First-principles data

PBE0-D3(BJ)//ωB97X-D3(BJ) run on protonolysis reaction Ta(CH3)3Cl2(g) + HI(g) → Ta(CH3)2Cl2I(g) + CH4(g) (remark: the same calculation in ωB97M-V missed its lab check on transition metals' reaction enthalpies) finished: reaction enthalpy at 298 K = -141.6 kJ/mol
PBE0-D3(BJ)//ωB97X-D3(BJ) run on protonolysis reaction InHF2(g) + H2(g) → InH2F(g) + HF(g) finished: reaction enthalpy at 298 K = 37.1 kJ/mol
r2SCAN-D4//ωB97X-D3(BJ) run on gas-phase protolysis Ir(EtCp)(CO)2 + N2H4 → Ir(NH2NH)(CO)2 + EtCpH, EtCpH: 1-ethylcyclopentadiene (remark: the same calculation in ωB97M-V missed its lab check on transition metals' reaction enthalpies) finished: reaction enthalpy at 298 K = 73.5 kJ/mol
PW6B95-D3(BJ)//ωB97X-D3(BJ) run on the gas-phase protolysis WH2Cp2 + CH3CH(CH3)OH → WH(CH3CH(CH3)O)Cp2 + H2 (remark: the same calculation in ωB97M-V missed its lab check on transition metals' reaction enthalpies) finished: reaction enthalpy at 298 K = 10.4 kJ/mol